Simulation summary

Compound, System, Functional, Remark, Result
bare Ge(100) p(2×2) surface with tilted dimers, "Si atom (in C4H13N2Si; bonded to H and 2 N, and to Ge of the surface) of the adsorbed product of the step SiH(NMe2)3 → SiH(NMe2)2* + NMe2*, coverage 0.78 per nm²", r2SCAN ΔSCF on r2SCAN+rVV10 geometries, not checked against measurements; the product may have lower forms, core-level Si 2p3/2 binding-energy shift relative to Si bonded to H and 3 N in gaseous SiH(NMe2)3 -0.32 eV; initial-state part of the Si 2p3/2 shift (relative to Si bonded to H and 3 N in gaseous SiH(NMe2)3) 1.93 eV; final-state (screening) part of the Si 2p3/2 shift (relative to Si bonded to H and 3 N in gaseous SiH(NMe2)3) -2.25 eV
clean monoclinic HfO2(001) surface, "Si atom (bonded to 3 H and Si, and to O and Hf of the surface) of intact adsorbed Si2H6, coverage 0.95 per nm²", PBEsol ΔSCF on r2SCAN+rVV10 geometries, "not checked against measurements; the surface is metastable, as it has a lower form; at best metastable, as a reacted form is lower; a bond of the surface opens", ΔBE(Si 2p3/2) vs. Si bonded to 3 H and Si in Si2H6(g) 0.21 eV
bare hexagonal La2O3(0001), "Si atom (bonded to 3 C and Cl) of intact adsorbed SiMe3Cl, coverage 0.83 per nm²", r2SCAN ΔSCF on r2SCAN+rVV10 geometries, "not checked against measurements; at best metastable, as a reacted form is lower; a little less sure, as it converged slowly", Si 2p3/2 core-level shift with respect to Si bound to 3 C and Cl in gaseous trimethylchlorosilane -0.49 eV; final-state component of the Si 2p3/2 XPS shift relative to Si with 3 C and Cl neighbors in gaseous chlorotrimethylsilane -1.03 eV
adsorbate-free W(110), "Si atom (bonded to C and 3 Cl) of intact adsorbed Si(nPr)Cl3, coverage 0.88 per nm²", PBEsol ΔSCF on r2SCAN+rVV10 geometries, "not checked against measurements; at best metastable, as a reacted form is lower", "core-level Si 2p3/2 binding-energy shift (relative to Si bonded to C and 3 Cl in gaseous Si(nPr)Cl3, after adding the adsorbate-free surface's work function) -1.28 eV"